DFT results

Ca<sub>3</sub>ZnN<sub>2</sub>O in P4/mmm by TM -> hole conductivity effective mass (directional harmonic mean) 0.684 m_e
indium orthophosphate in I4<sub>1</sub>/amd by vdW-DF (remark: doubtful) -> hole conductivity effective mass (directional harmonic mean) 2.908 m_e
SrGeP<sub>2</sub> in I-42d by LDA -> hole conductivity effective mass (directional harmonic mean) 0.303 m_e
PbGeTeO<sub>6</sub> in P312 by r²SCAN -> hole conductivity effective mass (directional harmonic mean) 0.654 m_e
TiZrPtSe<sub>6</sub> in P312 by optB88-vdW -> hole conductivity effective mass (directional harmonic mean) 0.343 m_e
K2Ca2AsP in P-4m2 by PBEsol+SOC (remark: doubtful) -> hole conductivity effective mass (directional harmonic mean) 1.302 m_e
CsNa<sub>2</sub>ScCl<sub>6</sub> in R3 by r²SCAN (remark: doubtful) -> hole conductivity effective mass (directional harmonic mean) 4.327 m_e
BaTiAsPS<sub>8</sub> in P3 by PBEsol -> hole conductivity effective mass (directional harmonic mean) 0.954 m_e, mixing enthalpy with respect to P-3 BaTiP<sub>2</sub>S<sub>8</sub> and P-3 BaTiAs<sub>2</sub>S<sub>8</sub> 1.061 meV atom⁻¹